Simulation summary

am-InGaZnO4, O atom (bonded to 2 In and 1 Ga; 3.09 Å from the defect) at interstitial H (charge -1; as H on metal; nearest metals Ga at 1.6 Å, Zn at 1.8 Å, Zn at 2.9 Å, Zn at 3.2 Å and Zn at 3.3 Å) by LAK on r2SCAN geometries (remark: such values missed their lab check; a learned potential made the glass; the structure isn't a minimum in HSE06; usually not the lowest form at this charge) → quadrupole coupling C_Q of ¹⁷O 5.75 MHz